First-principles data

Al2O3-covered GaN(0001), Al atom (bonded to 4 O at 1.75 to 1.89 Å; 2.4 Å from the defect's centre; 2.2 Å into the amorphous Al2O3 from the interface at the Ga face (0001) of GaN) at an O vacancy with added H (charge +1; 0.7 Å into the amorphous Al2O3 from the interface at the Ga face (0001) of GaN) in a stack | r2SCAN ΔSCF on HSE06 geometries (remark: atoms' shifts narrowly missed their lab check; one small model of the interface; the glass has partly ordered; the frozen core made Al's shifts 12% off in test molecules) | XPS binding-energy shift of Al 2p from the same atom's defect-free value 0.99 eV
Al1 N1, complex formed by a substitutional C impurity at the N site and a substitutional Y impurity at the Al site, charge +3, atom: Al with 4 N at 1.81 to 2.28 Å and 1 C at 1.99 Å, 2.0 Å from the defect | r2SCAN ΔSCF (remark: such values missed their lab check, which had only other elements; an unsure alignment) | EB(Al 2p) − EB(Al 2p, perfect crystal) 1.65 eV | initial-state term of ΔEB(Al 2p) (defective minus perfect crystal) 1.80 eV
Al2O3-covered Al0.25Ga0.75N(0001), Al atom (bonded to 1 H at 1.73 Å and 4 N at 1.93 to 1.99 Å; bonded to the added H; 4.2 Å into the Al0.25Ga0.75N from the interface at the N face (000-1) of Al0.25Ga0.75N) at interstitial H (charge -1; 4.8 Å into the Al0.25Ga0.75N from the interface at the N face (000-1) of Al0.25Ga0.75N) in a stack | r2SCAN ΔSCF on HSE06 geometries (remark: atoms' shifts narrowly missed their lab check; one small model of the interface; the glass has partly ordered; the frozen core made Al's shifts 12% off in test molecules) | XPS binding-energy shift of Al 2p from the same atom's defect-free value -0.65 eV
bilayer of a-Al2O3 on top of a-InGa3Zn2O8, Al atom (bonded to 4 O at 1.71 to 1.86 Å; 1.9 Å from the defect's centre; 0.4 Å into the amorphous InGa3Zn2O8 from the interface) at N on O's site with added H (charge +6; 1.6 Å into the amorphous InGa3Zn2O8 from the interface) in a stack | HSE06 ΔSCF (remark: atoms' shifts narrowly missed their lab check; one small model of the interface; includes a wider rearrangement of the stack; an unsure alignment; the frozen core made Al's shifts 12% off in test molecules) | XPS binding-energy shift of Al 2p from the same atom's defect-free value 1.41 eV